First-principles data

- LuHf2TaO8 [C2]: r²SCAN volume 11.5 Å3/atom